* strontium titanium gallium oxide (Sr2TiGaO6) (Fm-3m, #225), neutral strontium vacancy (V_{Sr}), 30-atom cell: PBEsol density of states within about 0.4 eV of the Fermi level 0.733 states/eV per atom
* Pd3Te2 (Cmcm), Pt substituting for Pd (9-fold site), 8.33% Pt: r2SCAN density of states within about 0.4 eV of the Fermi level 0.525 states/eV per atom
* PdNi7 intermetallic (Fm-3m, #225): r2SCAN density of states within about 0.4 eV of the Fermi level 1.135 states/eV per atom, spin polarisation near the Fermi level -74.34 %, largest spin moment on one atom 0.856 μB
* tantalum niobium carbide (TaNb2C3) (C2/m, #12): HSEsol density of states within about 0.4 eV of the Fermi level 0.279 states/eV per atom